Computed values

1. Sn2In2Pt15Hf (P4/mmm): r²SCAN volumetric mass density 18.31 g cm⁻³, decomposition energy (negative if stable) 0 meV atom⁻¹, E_coh 5.73 eV/atom, N(EF) 0.46 per eV per atom
2. GeRuSe (Pmn21): r²SCAN+rVV10 volumetric mass density 8.15 g cm⁻³, decomposition energy (negative if stable) 36 meV atom⁻¹, E_coh 4.87 eV/atom
3. ZrTeO4 (C2/c): r²SCAN volumetric mass density 6.44 g cm⁻³, decomposition energy (negative if stable) 190 meV atom⁻¹, E_coh 5.44 eV/atom
4. Ga2ScCu3O6 (P63/mcm): r²SCAN+U volumetric mass density 5.65 g cm⁻³, decomposition energy (negative if stable) 28 meV atom⁻¹
5. Bi2O2(C2O4) (I-42m): rev-vdW-DF2 volumetric mass density 6.37 g cm⁻³, decomposition energy (negative if stable) 161 meV atom⁻¹
6. α-AlH3: r²SCAN volumetric mass density 1.49 g cm⁻³, decomposition energy (negative if stable) -65 meV atom⁻¹ [experiment: density = 1.48 g/cm³]
7. Co2W (I4/mmm): r²SCAN volumetric mass density 13.47 g cm⁻³, decomposition energy (negative if stable) 142 meV atom⁻¹, E_coh 5.66 eV/atom, N(EF) 0.25 per eV per atom
8. CdBi2O4 (P42/mbc): r²SCAN volumetric mass density 7.63 g cm⁻³, decomposition energy (negative if stable) 38 meV atom⁻¹, E_coh 3.65 eV/atom
9. SF7B (P213): optB86b-vdW volumetric mass density 2.34 g cm⁻³, decomposition energy (negative if stable) 16 meV atom⁻¹
10. NdB2C (Pbam): r²SCAN volumetric mass density 6.26 g cm⁻³, decomposition energy (negative if stable) 49 meV atom⁻¹, N(EF) 0.21 per eV per atom
11. Sc9ZnN10 (P4/m): r²SCAN volumetric mass density 4.49 g cm⁻³, decomposition energy (negative if stable) 78 meV atom⁻¹, E_coh 6.17 eV/atom, N(EF) 0.20 per eV per atom
12. WCrNi2O8 (Pmmn): r²SCAN volumetric mass density 5.57 g cm⁻³, decomposition energy (negative if stable) 35 meV atom⁻¹, E_coh 5.41 eV/atom
13. BeRu4TiSi2 (I41/amd): r²SCAN volumetric mass density 8.68 g cm⁻³, decomposition energy (negative if stable) 5 meV atom⁻¹, E_coh 6.13 eV/atom, N(EF) 0.43 per eV per atom
14. SnCaSr (F-43m): r²SCAN volumetric mass density 3.47 g cm⁻³, decomposition energy (negative if stable) 74 meV atom⁻¹, E_coh 3.11 eV/atom
15. V3Bi2Cs3O12 (R-3c): r²SCAN volumetric mass density 4.61 g cm⁻³, E_coh 4.96 eV/atom
16. Al2GaP3 (R3m): r²SCAN+rVV10 volumetric mass density 2.95 g cm⁻³, decomposition energy (negative if stable) 5 meV atom⁻¹, E_coh 4.18 eV/atom